{"compound": "TaSnS₂", "space_group": "P6₃/mmc", "method": "GGA-PBEsol", "mean density of states in a window of roughly ±0.4 eV centred on E_F [states/eV per atom]": 0.310}
{"compound": "MoVS2Te2", "space_group": "P-6m2", "method": "DFT-LDA", "mean density of states in a window of roughly ±0.4 eV centred on E_F [states/eV per atom]": 0.489, "electron spin polarization in an energy window around E_F [%]": -16.77, "largest atomic spin magnetic moment [μB]": 0.745}
{"compound": "ReCoP", "space_group": "Pnma", "method": "GGA-PBE", "mean density of states in a window of roughly ±0.4 eV centred on E_F [states/eV per atom]": 0.815}
{"compound": "Mn3Fe3Si2", "space_group": "P-6m2", "system": "Ga substituting for Si (site 1 of 2), 16.7% Ga", "method": "revPBE", "mean density of states in a window of roughly ±0.4 eV centred on E_F [states/eV per atom]": 0.977, "electron spin polarization in an energy window around E_F [%]": 4.18, "total spin magnetic moment of the cell [μB]": 28.01, "largest atomic spin magnetic moment [μB]": 1.614}